First-principles data

Within rev-vdW-DF2, SiHOH/Mo(111) is found to have a nearest surface Mo distance from adsorbate O of 2.25 Å, a nearest surface Mo distance from adsorbate Si of 2.52 Å, a nearest surface Mo distance from adsorbate H of 1.90 Å, an intra-adsorbate O–H bond length of 0.98 Å, an intra-adsorbate O–Si bond length of 1.79 Å and an intra-adsorbate Si–H bond length of 1.68 Å.